hexagonal GaInO3 | PBEsol | B0 186 GPa
cubic AlMn [Pm-3m] | r2SCAN+rVV10 (remark: doubtful) | cell volume per atom 14 Å³/atom
trigonal Ge2Pb2Y [P-3m1] | revPBE | enthalpy of formation -0.3 eV per atom
PtPdSi2 [Pmc21], -1% uniaxial strain along [001] | revTPSS | mean density of states in a window of roughly ±0.2 eV centred on EF 0.247 states/eV per atom
trigonal S4Se2Ti3 [P-3m1] | r2SCAN (remark: doubtful: it includes the strain energy of another functional's geometry) | enthalpy of formation -1.4 eV per atom
orthorhombic Fe2Ga [Cmmm] | WC | mean density of states in a window of roughly ±0.4 eV centred on EF 0.870 states/eV per atom | maximum spin magnetic moment on a single atom 1.858 μ_B
tetragonal As4Re5 [I4/m] | PET-OMAD-S (machine-learned potential) (remark: without LO-TO splitting) | highest-frequency Γ mode without LO–TO splitting 283 cm^-1
rhombohedral CMoNTi [R3m], using the TiZrCN cell parameters | AM05 | mean density of states in a window of roughly ±0.2 eV centred on EF 0.461 states/eV per atom | mean Fermi velocity ⟨vF⟩ 4.338 10⁵ m/s
cubic Cl6K2Te, under 1 GPa pressure | PBEsol | a 9.889 Å | theoretical density 2.875 g/cm^3 | mean NN distance 2.739 Å | smallest first-neighbour distance of tellurium 2.523 Å | maximum first-shell Te–neighbour separation r_max 2.523 Å | change in cell volume -5.560 %; vs measured: Cl6K2Te (K2PtCl6 type (J1_1), Fm-3m) at ambient pressure: a = 10.16 Å; Cl6K2Te (phase not stated) at ambient pressure: density 2.645 g/cm³
rock-salt NTi, +0.5% uniaxial strain parallel to [111] | PBE | min. optical phonon freq. at Γ (imag. as negative) 501.2 cm^-1
tetragonal Al6TiW [P4/mmm] | PBE (remark: without LO-TO splitting) | highest-frequency Γ mode without LO–TO splitting 364 cm^-1
monoclinic MoRuSe2Te2 [P2/m], under 1 GPa pressure | PBE | a 5.533 Å | lattice parameter b 3.632 Å | cell length c 6.453 Å | theoretical density 7.824 g/cm^3 | mean NN distance 2.560 Å | smallest first-neighbour distance of tellurium 2.610 Å
CaCu5-type LaNi5 | LDA | mean density of states in a window of roughly ±0.2 eV centred on EF 1.189 states/eV per atom | maximum spin magnetic moment on a single atom 0.001 μ_B | DOS spin polarization near EF -22.92 %
GeSi2N4 [Pm], -1% biaxial strain in the (100) plane | PET-OMat-S (machine-learned potential) | strain-induced change in total energy 2.940 meV per atom | average in-plane stress (tensile positive) -4.208 GPa
cubic perovskite CdCsF3, +3% (111) biaxial strain, out-of-plane dimension fixed | LDA | strain-induced change in total energy 14.84 meV per atom | average in-plane stress (tensile positive) 4.370 GPa
Bi2S3, two-dimensional crystal, uniaxial Δa/a0 = +3%, with a the shortest lattice vector | PBEsol | theoretical band-gap energy 0.8 eV